First-principles data

Ta(NtBu)(NEt2)3 adsorbed on fluorinated wurtzite ZnO(10-10), with 11.9 F per nm², not dissociated, surface concentration 0.50E14 cm-2 by r2SCAN+rVV10 (remark: the surface is metastable, as it has a lower form; a bond of the surface opens) → shortest bond from adsorbate Ta to surface F 2.19 Å, shortest bond from adsorbate N to surface Zn 1.95 Å, largest Δd(Ta-N) on adsorption 0.248 Å, largest Δd(C-N) on adsorption 0.040 Å, largest Δd(C-H) on adsorption 0.011 Å